## GaAl7P8 in P3m1
GGA-PBEsol results
CBM effective mass: 0.37 m_e